DFT results

At the r²SCAN level, a (11-20) slab of Sc2MnAl3 (space group No. 166) shows an E_surf of 1.69 J m⁻².
According to r²SCAN, SrHf3N4 (space group No. 166) has a D_calc of 10.99 g/cc, a ΔE vs. competing phases of 15 meV atom⁻¹, an atomisation energy per atom of 6.76 eV per atom and a N(EF) of 0.20 per eV per atom.